Formula	Case	Method	Remark	Core-electron binding energy shift ΔCEBE of In 3d from the In mean in the defect-free film [eV]
low-density amorphous structure of InGaZnO4 at 4.75 grams per cubic centimetre	In atom (with a share of the trapped electrons; neighbours O at 2.11, 2.21, 2.24 and 2.25 Å; nearest metal Zn at 2.58 Å; 1.52 Å from the defect) at an O vacancy (charge 0; the missing O was bonded to 1 In, 1 Ga and 1 Zn; nearest metals In at 1.5 Å, Zn at 1.7 Å, Ga at 2.7 Å, Zn at 2.9 Å and Zn at 3.5 Å)	LAK ΔSCF on r2SCAN geometries	not checked against measurements; a learned potential made the glass; includes a lasting rearrangement of the glass	-1.03